Computed values

* film of MoNi₃ on zinc oxide (0001): DFT (r2SCAN) interfacial energy per unit area (γ_int) 2.00 J/m²
* film of hafnium carbide on 3C-SiC(100): DFT (r2SCAN) interfacial energy per unit area (γ_int) 3.07 J/m²
* film of tantalum diboride on zinc oxide (0001): DFT (r2SCAN) interfacial energy per unit area (γ_int) -1.86 J/m²
* Er5Ga3 on 6H-SiC(000-1): DFT (r2SCAN) interfacial energy per unit area (γ_int) 1.20 J/m²
* film of NbAu₂ on diamond(100): DFT (r2SCAN) interfacial energy per unit area (γ_int) 3.99 J/m²
* film of magnesium on 4H-SiC(000-1): DFT (r2SCAN) interfacial energy per unit area (γ_int) 1.09 J/m²
* film of HfRu on SiGe(100): DFT (r2SCAN) interfacial energy per unit area (γ_int) 0.76 J/m²
* Tm on In2AsP(110): DFT (r2SCAN) interfacial energy per unit area (γ_int) -3.45 J/m²